First-principles data

HSE06 run on tetragonal Sc2HfAlN in P4/mmm finished: calculated band gap = 0.0 eV